Computed values

Calculations on a 2D form of monoclinic Al₃B₅N₅P₃ (space group Cm) (1-layer slab) with HSE06+D3(BJ) (remark: doubtful) yield an ionization potential of 5.3 eV.

Calculations on the (110) surface of CsSnSb (space group C2/m) (8.4 Å film) with BLYP yield an ionization potential of 3.3 eV.

Calculations on a 2D form of monoclinic HgPoSe₂ (space group C2/m) (4-layer) with rVV10 yield an ionization potential of 5.0 eV.

Calculations on a neutral Se monovacancy (next to 1 Ga and 3 Rh) in a sheet of GaRhSe₃ (cell size N_atoms = 20) with HISS (remark: doubtful) yield an ionization potential of 5.7 eV.

With HSE06, we obtain for As substituting for S in a sheet of YZnPS (1 in 8) (remark: doubtful) an ionization potential of 6.4 eV.

With PBEsol, we obtain for a (100)-oriented surface of monoclinic BaFS (space group C2/m) (slab thickness = 8.8 Å) an ionization potential of 3.2 eV.

Calculations on a (010)-oriented surface of rhombohedral ordered Sn₀.₅Ge₀.₅Se₀.₅Te₀.₅ (space group R3m) (slab thickness = 10.4 Å) with PBEsol yield an ionization potential of 4.5 eV.

Calculations on a 2D form of rhombohedral PtS₆SnTi (space group R3) (3-layer) with mTASK (remark: doubtful: the cells may differ in a second way, such as a distortion that only some of them made, so their differences needn't come from the stated change) yield an ionization potential of 6.8 eV.

With WC, we obtain for a (10-10)-oriented surface of trigonal Se₃Sn₂Sr (space group P-3m1) (slab thickness = 3.7 Å) an ionization potential of 4.6 eV.

With HSE06, we obtain for a (110)-oriented surface of cubic potassium germanium fluoride (space group Fm-3m) (slab thickness = 11.6 Å) an ionization potential of 10.2 eV.

With HSEsol, we obtain for a (001)-oriented surface of orthorhombic H₄PtSr (space group Immm) (slab thickness = 7.0 Å) an ionization potential of 6.8 eV.

Calculations on a (101)-oriented surface of tetragonal FIRb (space group I4/mmm) (slab thickness = 8.1 Å) with LDA yield an ionization potential of 4.5 eV.

Calculations on the (10-10) surface of Sc2Te3 (space group R-3) (8.1 Å film) with LDA yield an ionization potential of 5.4 eV.

Calculations on the (010) surface of Cd3HgSe4 (space group Pmn21) (14.9 Å film) with r2SCAN yield an ionization potential of 5.9 eV.

Calculations on a (001) film of Ni2PtF8 (about 8 Å thick (on the ordered crystal's own axes), with Br for the outermost F) with PBEsol yield an ionization potential of 5.7 eV.

Calculations on the (10-11) surface of Mg2PbF6 (space group P-31m) (10.3 Å film) with PBEsol yield an ionization potential of 7.5 eV.

Calculations on a (001)-oriented surface of monoclinic Ba₂SnTe₃ (space group C2/c) (slab thickness = 4.5 Å) with WC yield an ionization potential of 3.6 eV.

Calculations on a 2D form of tetragonal CrO₅P (space group P4/n) (1-layer slab) with r2SCAN+rVV10 yield an ionization potential of 7.6 eV.

Calculations on a (101)-oriented surface of rutile-type calcium dichloride (slab thickness = 13.9 Å) with vdW-DF yield an ionization potential of 7.2 eV.

With r2SCAN, we obtain for a thin (010)-oriented layer of CdHgMgS₃ (thickness ≈ 8 Å, indexed as {100} in the underlying tetragonal cell) an ionization potential of 6.1 eV.

With HSE06, we obtain for a thin (010)-oriented layer of KLi₂Sb (film thickness ~14 Å, plane indexed on the ordered lattice, In replacing the outermost Li atoms) an ionization potential of 4.2 eV.

With PBEsol, we obtain for a sheet of ThNI an ionization potential of 5.9 eV.

Calculations on a (100)-oriented surface of tetragonal MgRbSb (space group P4/nmm) (slab thickness = 12.1 Å) with HSE06 yield an ionization potential of 3.8 eV.

With r2SCAN, we obtain for a thin (100)-oriented layer of barium copper sulfide fluoride (thickness ~8 Å, Cl replacing the outermost F atoms) an ionization potential of 4.6 eV.